Calculated properties

* Si(001)-(2×1) slab with the remaining surface sites passivated by hydrogen, band of the scissor of SiH2 bonded to C and Cl (one mode per cell) at the reacting site after the step SiH2Cl2(g) → SiH2Cl* + Cl* (at the two atoms of one dimer (bare Si and bare C)), 2.4 nm² cell: rev-vdW-DF2 (remark: not checked against measurements; the product may have lower forms) IR intensity per cell with the field normal to the surface 1.8 km/mol
* amorphous SiO2 with 4.1 OH per nm², band of the twist of SiH2 bonded to two O (mixed with the symmetric Si-O stretch of O bonded to two Si; motion of the slab's own bonds; one mode per cell) at the reacting site after the step O-H* + O-SiH3* → (O)2SiH2* + H2 (earlier: SiH3(NiPr2) binds at O-H and loses NiPr2 as HNiPr2), 1.5 nm² cell: GGA-PBEsol (remark: not checked against measurements; one small patch, and a learned potential made the glass; the product may have lower forms; less sure, as it couples to atoms that were held; rough, from few k-points) in-plane infrared intensity I_x + I_y per cell 32 km/mol